Calculated properties

Crystal & Symmetry & Theory & Static dielectric constant ε$_0$ & observed \\
\hline
BaYAgSeS$_2$ & Cmcm & r2SCAN and r2SCAN+rVV10 & 16.2 & - \\
Cu$_2$CdSiSe$_2$S$_2$ & C2 & r2SCAN meta-GGA & 10.3 & - \\
MgMn$_3$Te$_4$ & P$\bar{4}$m2 & r2SCAN+rVV10 and PBEsol+U & 8.5 & - \\
SrErCuS3 & Cmcm & r2SCAN meta-GGA & 14.5 & - \\
Sn$_3$PS$_4$F$_3$ & R3 & r2SCAN meta-GGA & 13.0 & - \\
C$_7$H$_5$NdO$_7$S & P$\bar{1}$ & r2SCAN and r2SCAN+rVV10 & 5.7 & - \\
SeS (selenium monosulfide) & C2 & r2SCAN and r2SCAN+rVV10 & 6.8 & - \\
NaNd$_3$GeS$_7$ & P6$_3$ & r2SCAN meta-GGA & 15.4 & - \\
Ag$_3$NbTe$_4$ & P$\bar{4}$3m & r2SCAN and r2SCAN+rVV10 & 7.7 & - \\
cuspidine-type Gd$_4$Ga$_2$O$_9$ & - & r2SCAN and HSE06 & 14.8 & - \\
Tl$_3$VO$_4$ (thallium(I) orthovanadate) & Imm2 & r2SCAN meta-GGA & 20.7 & - \\
Sr$_2$InRuO$_6$ & P2$_1$/c & r2SCAN and HSE06 & 20.0 & - \\
LaI3 & Cmcm & r2SCAN and r2SCAN+rVV10 & 9.2 & - \\
MoN$_2$ (molybdenum dinitride) & P6$_3$/mmc & r2SCAN meta-GGA & 15.9 & - \\
Ag$_2$In$_2$SeS$_3$ & C2 & r2SCAN and r2SCAN+rVV10 & 10.0 & - \\
Mg(HSeO3)2 & P21/c & r2SCAN meta-GGA & 5.8 & - \\
FeScO3 & P63/mmc & r2SCAN+U and HSE06 & 24.5 & - \\
rhombohedral potassium iodate & - & r2SCAN meta-GGA & 9.3 & KIO3 (P1): static permittivity = 16.85 (298 K, at 2 MHz) \\
In2S3 & Fddd & r2SCAN meta-GGA & 24.6 & In2S3 (β, I41/amd): static permittivity = 13.5 (300 K, n-type) \\
Ba3CaSn2 & Ibam & r2SCAN meta-GGA & 29.6 & - \\
Ag$_2$MgZr$_2$F$_{14}$ & C2/m & r2SCAN and HSE06 & 7.9 & - \\
LaSc3S6 & P21/m & r2SCAN meta-GGA & 18.9 & - \\
CrSnVO$_6$ & P4$_2$nm & r2SCAN+U and HSE06 & 36.3 & - \\
CaCuO$_2$ & Cmmm & PBEsol+U & 17.6 & - \\
Ga$_3$O$_3$(AsO$_4$) & R3m & r2SCAN meta-GGA & 9.6 & - \\
ZnBeTe$_2$ & R3m & r2SCAN and r2SCAN+rVV10 & 9.3 & - \\
ZnMoO$_4$ (zinc molybdenum oxide) & C2/m & r2SCAN meta-GGA & 9.7 & ZnMoO4 (P-1): static permittivity = 8.67 (ceramic, microwave frequency) \\
MgCd$_3$Te$_4$ & P$\bar{4}$3m & r2SCAN and r2SCAN+rVV10 & 9.5 & - \\
PdCrGeO$_6$ & P4$_2$nm & r2SCAN and PBEsol+U & 25.3 & - \\
Sr2MnMoO6 & P21/c & r2SCAN+U and HSE06 & 34.0 & - \\
CuAuF$_5$ & C2/c & r2SCAN+rVV10 and HSE06 & 5.3 & - \\
PtAuTeO6 & C2/c & r2SCAN and HSE06 & 10.3 & - \\